Within r²SCAN, Mg8Pd2Pt (space group Immm) is found to have a ΔE_f of -0.49 eV per atom.
Within r²SCAN, Ba3Ti3O6(BO3)2 (space group P31m) (no spin) is found to have a ΔE_f of -3.22 eV per atom.
V4GaC2 (space group Cmcm) was studied in r²SCAN, where its ΔE_f equals -0.53 eV per atom.
Mn2Ti3O8 (space group C2/m) was studied in HSE, where its ΔE_f equals -2.83 eV per atom.
Within r²SCAN, Cu3NbO4 (space group I-42m) is found to have a ΔE_f of -1.35 eV per atom.
Within r2SCAN+U, Mn(NO3)2 (space group Pa-3) is found to have a ΔE_f of -0.80 eV per atom. When Mn(NO3)2 (orthorhombic) is measured, the formation enthalpy is -576.3 kJ/mol.
VS (space group P6_3/mmc) was studied in r²SCAN, where its ΔE_f equals -1.32 eV per atom. In experiments on it, the formation enthalpy is -188 kJ/mol, or -0.974 eV/atom (B8, 298 K).
Within r2SCAN+rVV10, IrGe4 (space group P3_121) is found to have a ΔE_f of -0.14 eV per atom.
Be2Si2AsP3 (space group C2) was studied in r2SCAN+rVV10, where its ΔE_f equals -0.41 eV per atom.
Within GGA-PBEsol, ThSe (space group Fm-3m) is found to have a ΔE_f of -1.60 eV per atom.
Ti5GeSi2 (space group I4/mcm) was studied in r²SCAN, where its ΔE_f equals -0.75 eV per atom.
HfCuGeAs (space group P4/nmm) was studied in r²SCAN, where its ΔE_f equals -0.56 eV per atom.
RbHgAs (space group P6_3/mmc) was studied in r2SCAN+rVV10, where its ΔE_f equals -0.45 eV per atom.
SrAl2SiO3N2 (space group P2_12_12_1) was studied in r²SCAN, where its ΔE_f equals -2.55 eV per atom.
Within r²SCAN, CdCr2SeS3 (space group Imm2) is found to have a ΔE_f of -0.96 eV per atom.
Within r²SCAN, Li3FeSi2O7 (space group P2_1) is found to have a ΔE_f of -2.49 eV per atom.
Cu2MoO5 (space group C2/m) was studied in r2SCAN+U, where its ΔE_f equals -1.34 eV per atom.
Within r2SCAN+rVV10, NiAs-type BaO (space group P6_3/mmc) is found to have a ΔE_f of -2.82 eV per atom. Experimentally, BaO (Fm-3m) has a formation enthalpy of -554 kJ/mol (298 K).
GdFeSi (space group P4/nmm) was studied in r²SCAN, where its ΔE_f equals -0.52 eV per atom.
Hf7SiO16 (space group P1) was studied in r²SCAN, where its ΔE_f equals -3.62 eV per atom.
LiCrTiO4 (space group Imma) was studied in HSE, where its ΔE_f equals -2.73 eV per atom.
Heusler Co2VAl was studied in r²SCAN, where its ΔE_f equals -0.44 eV per atom.
PbNdO (space group P4/nmm) was studied in r2SCAN+rVV10, where its ΔE_f equals -2.30 eV per atom.
Within r²SCAN, SrIr2O6 (space group P-31m) is found to have a ΔE_f of -1.41 eV per atom.